{"formula": "Na2MgGeO4", "sg": "I-4", "xc": "HSE06", "volume [Å³/atom]": 13.3}
{"formula": "La₅SnSe₄", "sg": "I4/m", "xc": "r²SCAN+rVV10", "volume [Å³/atom]": 29.6}